Simulation summary

compound & case & method & remark & result \\
\hline
Ga$_{2}$O$_{3}$ in the amorphous state & O atom (bonded to 3 Ga; 3.69 Å from the defect) at interstitial H (charge -1; as a hydroxyl; nearest metals Ga at 2.5 Å, Ga at 2.5 Å, Ga at 2.7 Å, Ga at 2.9 Å and Ga at 3.1 Å) & HSE06 on r2SCAN geometries & such values missed their lab check; a learned potential made the glass; metals trap two of the electrons & ¹⁷O quadrupolar coupling constant C_Q 5.86 MHz \\
a-In-Ga-O (cation ratio In:Ga = 1:5) & O atom (bonded to 3 Ga; 1.98 Å from the defect) at an O vacancy with two H 4.2 and 7.2 Å away (charge +2; as one H on metal and a hydroxyl; the missing O was bonded to 3 Ga; the metals nearest to the vacant site are Ga at 1.9 Å, Ga at 2.2 Å, Ga at 2.3 Å, Ga at 3.0 Å and Ga at 3.0 Å) & r²SCAN & such values missed their lab check; a learned potential made the glass & ¹⁷O quadrupolar coupling constant C_Q 5.90 MHz; electric field gradient asymmetry parameter 0.25 \\
a-In-Ga-O (cation ratio In:Ga = 1:1) & O atom (bonded to 2 In and 1 Ga; 3.19 Å from the defect) at interstitial H (charge -1; as H on metal; nearest metals Ga at 1.6 Å, In at 2.0 Å, Ga at 2.7 Å, In at 2.7 Å and Ga at 3.3 Å) & LAK on r2SCAN geometries & such values missed their lab check; a learned potential made the glass; usually not the lowest form at this charge & ¹⁷O quadrupolar coupling constant C_Q 4.71 MHz \\
amorphous In-Zn oxide (In:Zn = 1:5) & O atom (bonded to 1 In and 3 Zn; 2.31 Å from the defect) at an O vacancy with one H 2.3 Å away (charge -1; as H on metal; the missing O was bonded to 1 In and 4 Zn; the metals nearest to the vacant site are Zn at 1.5 Å, Zn at 1.7 Å, Zn at 2.0 Å, Zn at 2.4 Å and In at 2.4 Å) & LAK on r2SCAN geometries & such values missed their lab check; a learned potential made the glass; it may ionize in a larger cell; metals trap two of the electrons, and in HSE06 such forms are almost never as stable as charge +1 & ¹⁷O quadrupolar coupling constant C_Q 2.28 MHz \\
amorphous In-Ga-Zn oxide (In:Ga:Zn = 1:1:4) & O atom (bonded to 1 In, 2 Ga and 1 Zn; 2.53 Å from the defect) at interstitial H (charge -1; as H on metal; nearest metals Zn at 1.8 Å, Ga at 1.8 Å, Zn at 2.2 Å, Zn at 2.5 Å and Zn at 2.7 Å) & r²SCAN & such values missed their lab check; a learned potential made the glass; usually not the lowest form at this charge & ¹⁷O quadrupolar coupling constant C_Q -2.92 MHz; electric field gradient asymmetry parameter 0.38 \\
a-Ga-Zn-O (cation ratio Ga:Zn = 5:1) & O atom (bonded to 3 Ga; 2.64 Å from the defect) at an O vacancy with one H 2.4 Å away (charge -1; as H on metal; the missing O was bonded to 2 Ga and 1 Zn; the metals nearest to the vacant site are Ga at 1.5 Å, Zn at 1.7 Å, Ga at 2.1 Å, Ga at 2.6 Å and Ga at 2.9 Å) & r²SCAN & such values missed their lab check; a learned potential made the glass; metals trap two of the electrons & ¹⁷O quadrupolar coupling constant C_Q 4.00 MHz; electric field gradient asymmetry parameter 0.26 \\
a-In-Ga-O (cation ratio In:Ga = 2:1) & O atom (bonded to 2 In and 1 Ga at 1.95 to 2.13 Å), quenched, defect-free, sample ID 7 & HSE06 on r2SCAN geometries & such values missed their lab check; a learned potential made the glass & ¹⁷O quadrupolar coupling constant C_Q 4.82 MHz \\
a-Ga-Zn-O (cation ratio Ga:Zn = 1:2) & O atom (bonded to 1 Ga and 3 Zn; 3.07 Å from the defect) at an O vacancy (charge +2; the missing O was bonded to 1 Ga and 2 Zn; nearest metals Zn at 2.1 Å, Zn at 2.1 Å, Ga at 2.5 Å, Zn at 2.9 Å and Zn at 3.3 Å) & r²SCAN & such values missed their lab check; a learned potential made the glass; includes a lasting rearrangement of the glass & ¹⁷O quadrupolar coupling constant C_Q -2.78 MHz; electric field gradient asymmetry parameter 0.61 \\
amorphous In-Ga-Zn oxide (In:Ga:Zn = 2:3:1) & O atom (bonded to 2 In and 1 Ga; to 3 In without the defect; 2.18 Å from the defect) at an O vacancy (charge +2; the missing O was bonded to 1 In, 1 Ga and 1 Zn; nearest metals Zn at 1.7 Å, Ga at 1.9 Å, In at 2.3 Å, Ga at 3.5 Å and Ga at 3.8 Å) & LAK on r2SCAN geometries & such values missed their lab check; a learned potential made the glass & ¹⁷O quadrupolar coupling constant C_Q 3.75 MHz \\
a-Ga-Zn-O (cation ratio Ga:Zn = 1:1) & O atom (of a hydroxyl; neighbours Ga at 1.87 Å (which has 4 O), Zn at 2.10 Å (4 O); H at 0.961 Å; 0.96 Å from the defect) at interstitial H (charge -1; as a hydroxyl; nearest metals Ga at 2.4 Å, Ga at 2.6 Å, Zn at 2.7 Å, Ga at 2.8 Å and Ga at 2.8 Å) & r²SCAN & such values missed their lab check; a learned potential made the glass; metals trap two of the electrons & ¹⁷O quadrupolar coupling constant C_Q -6.17 MHz; electric field gradient asymmetry parameter 0.62 \\
amorphous InGaZnO_x (In/Ga/Zn molar ratio 5/1/3) & O atom (bonded to 2 In, 1 Ga and 1 Zn at 2.01 to 2.15 Å), quenched, defect-free, sample ID 6 & r²SCAN & such values missed their lab check; a learned potential made the glass & ¹⁷O quadrupolar coupling constant C_Q 2.08 MHz; electric field gradient asymmetry parameter 0.54 \\
amorphous InGaZnO_x (In/Ga/Zn molar ratio 4/1/1) & O atom (bonded to 3 In; 3.16 Å from the defect) at an O vacancy holding one H (charge +1; as H on metal; the missing O was bonded to 4 In; nearest metals In at 2.1 Å, In at 2.2 Å, In at 2.3 Å, In at 2.8 Å and In at 3.8 Å) & HSE06 on r2SCAN geometries & such values missed their lab check; a learned potential made the glass & ¹⁷O quadrupolar coupling constant C_Q 5.56 MHz \\
a-In-Ga-O (cation ratio In:Ga = 1:2) & O atom (bonded to 1 In and 2 Ga; 2.78 Å from the defect) at an O vacancy holding one H (charge +1; as H on metal; the missing O was bonded to 1 In and 3 Ga; nearest metals Ga at 1.9 Å, Ga at 1.9 Å, Ga at 2.4 Å, In at 2.7 Å and Ga at 3.2 Å) & r²SCAN & such values missed their lab check; a learned potential made the glass & ¹⁷O quadrupolar coupling constant C_Q 4.13 MHz; electric field gradient asymmetry parameter 0.60 \\
a-In-Zn-O (cation ratio In:Zn = 5:1) & O atom (bonded to 2 In and 2 Zn; to 1 In and 2 Zn without the defect; 2.65 Å from the defect) at interstitial H (charge -1; as H on metal; nearest metals Zn at 1.7 Å, In at 1.9 Å, In at 2.3 Å, In at 3.1 Å and In at 3.4 Å) & r²SCAN & such values missed their lab check; a learned potential made the glass; usually not the lowest form at this charge & ¹⁷O quadrupolar coupling constant C_Q 3.79 MHz; electric field gradient asymmetry parameter 0.40 \\
amorphous InGaZnO_x (In/Ga/Zn molar ratio 5/1/6) & O atom (bonded to 2 In and 1 Zn; to 3 In and 1 Zn without the defect; 3.02 Å from the defect) at interstitial H (charge +1; as a hydroxyl; nearest metals Zn at 2.2 Å, In at 2.5 Å, Zn at 2.5 Å, In at 2.5 Å and In at 2.6 Å) & r²SCAN & such values missed their lab check; a learned potential made the glass & ¹⁷O quadrupolar coupling constant C_Q 3.14 MHz; electric field gradient asymmetry parameter 0.47 \\
amorphous InGaZnO_x (In/Ga/Zn molar ratio 1/1/2) & O atom (bonded to 1 Ga and 2 Zn; 2.07 Å from the defect) at interstitial H (charge +1; as a hydroxyl; nearest metals Ga at 2.4 Å, Zn at 2.5 Å, Ga at 2.7 Å, Zn at 2.8 Å and In at 2.9 Å) & LAK on r2SCAN geometries & such values missed their lab check; a learned potential made the glass & ¹⁷O quadrupolar coupling constant C_Q 3.28 MHz \\